According to r²SCAN, the (201) surface of Zr2Rh2In (P4/mbm) has an adsorption energy of the undissociated CH₄ molecule with the r²SCAN meta-GGA of -0.22 eV.
According to r²SCAN, the (010) surface of NdNi2Sb2 (Pnma) has an adsorption energy of the undissociated CH₄ molecule with the r²SCAN meta-GGA of -0.22 eV.